Calculated properties

MgO (magnesium oxide) (Fm-3m, no. 225), Ag<sub>Mg</sub>, charge 0, spin 1/2, about D4h symmetry, nucleus: O with 5 Mg at 1.99 to 2.12 Å and 1 Ag at 2.26 Å, 2.26 Å from the atom with the most spin, mean of 4 alike | HSE06 | isotropic ¹⁷O hyperfine constant A<sub>iso</sub>: -12.6 MHz | electron–nuclear dipolar coupling constant T for ¹⁷O (A∥ = A<sub>iso</sub> + 2T): -7.83 MHz | ¹⁷O C<sub>Q</sub>: -1.00 MHz | electric field gradient asymmetry parameter: 0.09 | atomic spin population (Voronoi partitioning): 0.041 electrons | local s-channel spin population (PAW-sphere projection): 0.002 electrons
amorphous Ga-Zn oxide (Ga:Zn = 2:1), O atom (bonded to 2 Ga and 1 Zn at 1.80 to 2.17 Å), defect-free, quenched sample 5 | HSE06 on r2SCAN geometries (remark: such values missed their lab check; a learned potential made the glass) | ¹⁷O quadrupolar coupling constant C_Q: 4.13 MHz
α-Ge, Ga<sub>Ge</sub>–Li<sub>i</sub> complex, at the measured lattice, charge 0, atom: Ga with 4 Ge at 2.39 to 2.48 Å and 1 Li at 2.49 Å, part of the defect | r2SCAN | ground-state Bader charge of Ga: 0.22 e
aqueous cleavage of the Si-Ge bond of SiH2-Ge on an edge of a ten-atom cage cut from silicon and capped with H, as on a (100) face, with Si elsewhere (a cluster model of SiGe) by water, pure water, 3 explicit water molecules added, direct reaction, no adduct formed | ωB97M-V/SMD//B3LYP-D4 (remark: this method missed its lab check) | ΔG of the reactant complex vs. separated reactants (25 °C): 18.9 kJ/mol | Gibbs energy of the first transition state relative to the separated reactants (Si-O forms, Si-Ge breaks and 2 H transfers, 25 °C): 95.9 kJ/mol | G<sub>rel</sub> of the intermediate after bond scission and attachment of a new group to the center (25 °C, reference: separated reactants): 85.5 kJ/mol | TS2 free energy vs. free reactants (2 H transfers, 25 °C): 97.5 kJ/mol | relative free energy of the product complex (PC) at 25 °C, with the sum of the isolated reactants set to zero: -12.0 kJ/mol
Cl adsorbed on clean In<sub>0.5</sub>Ga<sub>0.5</sub>As(110), coverage 5.5 nm⁻², reaction Cl(g) → Cl(surface), A = 1.46 nm² per surface cell | RPBE//r2SCAN+rVV10 (remark: r2SCAN+rVV10 missed its lab check on metals; a rebuilt layer, which a real surface needn't reach; the alloy is an ordered stand-in) | mean differential reaction energy over the range from zero to this coverage: -2.81 eV
TiO2 (I41/amd), anatase structure, in shear on (001) along [010], other stresses relaxed | r2SCAN | ΔV/V<sub>0</sub> at shear strain γ = 1.4%: 0.0 % | ΔV/V<sub>0</sub> at shear strain γ = 3.5%: -0.1 % | ΔV/V<sub>0</sub> at shear strain γ = 7%: -0.1 % | ΔV/V<sub>0</sub> at shear strain γ = 10.5%: -0.3 % | ΔV/V<sub>0</sub> at shear strain γ = 14%: -0.5 % | ΔV/V<sub>0</sub> at shear strain γ = 17.5%: -1.0 %
Ti(N(CH3)2)2Cl2 adsorbed on Si-terminated C54-TiSi2(111) precovered with 5.1 I per nm², lateral cell area: 1.36 nm² | rev-vdW-DF2 | total net Bader charge summed over the adsorbate atoms: -0.05 e | adsorbate-induced work function change: -0.21 eV | highest harmonic vibrational frequency of the adsorbate: 3033 cm⁻¹
second transition state in the aqueous cleavage of the In-N bond of In(NH2)2(NH3)-NHIn(NH2)2(NH3) (a cluster model of InN) by H2O2 (keeping its O-O bond), 3 further explicit waters, etchant at 1 mol/L, a path on which the metal first binds the new group; at this point: In-N breaks | B3LYP-D4/C-PCM | indium–nitrogen separation along the bond to the leaving group: 2.833 Å | absolute value of the imaginary frequency: 80 cm⁻¹
Ti diffusion along the Rh(111)/Si-terminated 3C-SiC(111) coincidence interface, coincidence-site match of 4:3 surface cells, θ = 30°, SiC strain 0.7%, 0.7% | PBEsol (remark: the same calculation in r2SCAN missed its lab check; an idealized interface) | substitutional Ti energy relative to the most stable Ti site there: 0.00 eV | energy of the Ti–vacancy complex on Rh sites above the most stable Ti configuration there: 1.49 eV
a-Si<sub>3</sub>N<sub>4</sub> whose surface holds 4.3 F and 4.3 NH per nm², surface N atom (bonded to H and 2 Si, and to Al of the adsorbate; 0.8 Å below the adsorbate-free surface's top heavy atom) beside intact adsorbed AlCl3, at a coverage of 0.86/nm² | r2SCAN on r2SCAN+rVV10 geometries (remark: one small patch, and a learned potential made the glass; the surface is metastable, as it has a lower form) | Bader charge on N in the ground state: -2.03 e | atoms-in-molecules (AIM) charge on N with the core vacancy present and its charge counted: -1.63 e
NbSi<sub>2</sub> (niobium silicide) (P6<sub>2</sub>22, no. 180), Fe<sub>Nb</sub> | r2SCAN (remark: not checked against measurements) | dissolution energy of Fe with elemental bulk Fe and Nb as reference states: 2.41 eV
CH<sub>3</sub> adsorbate on Ru(0001) predosed with 1.3 hfac per square nanometre, 1.59 nm² cell, hfac: hexafluoroacetylacetonate | RPBE//rev-vdW-DF2 (remark: the same calculation in rev-vdW-DF2 missed its lab check on clean surfaces) | binding energy to the surface (negative if bound): -1.82 eV
3C-SiC (F-43m), P on Si's site next to a vacancy of C, 3C polytype, charge 0, spin 1/2, about Cs symmetry, nucleus: C with 4 Si at 1.88 to 1.91 Å, 4.79 Å from the atom with the most spin, mean of 2 alike | DD-PBE0 on HSE06 geometries | ¹³C Fermi contact term a: 34.4 MHz | ¹³C anisotropic hyperfine parameter b (A∥ = a + 2b): 2.79 MHz | atomic spin population (Voronoi partitioning): 0.033 electrons
polar o-phase HfO<sub>2</sub> (Pca21, No. 29) with S at an anion-site fraction of 1.56%, zero stress, Hf<sub>32</sub>O<sub>63</sub>S supercell, lowest-energy unconstrained polarization switching path found for 32 formula units | r2SCAN+rVV10 (remark: not checked against measurements) | ferroelectric switching energy barrier: 47.9 meV per formula unit
cubic Y2O3 (Ia-3), N on O's site next to a vacancy of Y, charge 0, spin 1, on the Y site with 6 O at a mean 2.28 Å, about C1 symmetry, nucleus: O with 3 Y at 2.13 to 2.24 Å, 3.56 Å from the atom with the most spin | HSE06 | smallest-magnitude principal value of the ¹⁷O hyperfine tensor: -0.14 MHz | principal component of A(¹⁷O) with the second-largest magnitude: -0.22 MHz | ¹⁷O HFC principal value A<sub>ii</sub> (greatest in magnitude): -1.91 MHz | core-polarization contribution to the ¹⁷O isotropic hyperfine coupling constant: 0.37 MHz
Hf(NH<sub>3</sub>)Cl<sub>3</sub>* → HfCl<sub>3</sub>* + NH<sub>3</sub>* on Hf/N-terminated HfN(100) | harmonic transition-state theory on optB88-vdW//rev-vdW-DF2 (remark: the same calculation in rev-vdW-DF2 missed its lab check on barriers) | log10(k<sub>f</sub>/s⁻¹) at 200 °C: 6.5 | log10(k<sub>f</sub>/s⁻¹) at 300 °C: 7.5 | log10(k<sub>f</sub>/s⁻¹) at 400 °C: 8.2 | log10 of the reverse reaction rate per site in s⁻¹ at unit coverages and 300 °C: 8.8